Simulation summary

Nb2Te5 [Cmmm] was studied in MACE-MPA-0 (machine-learned potential), where its volume equals 36 Å³/atom.